[a learned potential] GeOF₂ (Pna2₁, #33): energy above this phase of the lowest-lying other polymorph found by crystal structure prediction (both optimised with a machine-learned force field) = -6 meV atom⁻¹
[a learned potential] BaScGe2 (Cmcm): energy above this phase of the lowest-lying other polymorph found by crystal structure prediction (both optimised with a machine-learned force field) = -54 meV atom⁻¹
[a learned potential] RbRhTe₂ (R3̄m, #166): energy above this phase of the lowest-lying other polymorph found by crystal structure prediction (both optimised with a machine-learned force field) = -6 meV atom⁻¹